{"formula": "monoclinic Ga2O3", "case": "substitutional S on the O site neighboring substitutional N on the O site, q = 0, S = 1/2, 3-fold and 3-fold coordinated O sites with mean Ga–O distances of 1.91 and 1.87 Å, approximate C1 symmetry", "xc": "HSE06 hybrid DFT", "remark": "this charge is never the stable one", "N↑ − N↓ summed over all Ga atoms [electrons]": -0.01, "N↑ − N↓ summed over all N atoms [electrons]": 0.87, "N↑ − N↓ summed over all O atoms [electrons]": 0.12, "N↑ − N↓ summed over all S atoms [electrons]": 0.02}
{"formula": "wurtzite GaN", "sg": "P63mc", "case": "K on Ga's site, charge 0, spin 1, about Cs symmetry", "xc": "r²SCAN on HSE06 geometries", "N↑ − N↓ summed over all Ga atoms [electrons]": -0.04, "N↑ − N↓ summed over all K atoms [electrons]": 0.08, "N↑ − N↓ summed over all N atoms [electrons]": 1.97}
{"formula": "MgO", "sg": "Fm-3m", "case": "Ga on Mg's site next to interstitial H, charge -1, spin 1/2, about C3v symmetry", "xc": "DD-PBE0 on HSE06 geometries", "remark": "this charge is never the stable one", "N↑ − N↓ summed over all Ga atoms [electrons]": 0.42, "N↑ − N↓ summed over all H atoms [electrons]": 0.10, "N↑ − N↓ summed over all Mg atoms [electrons]": 0.06, "N↑ − N↓ summed over all O atoms [electrons]": 0.42}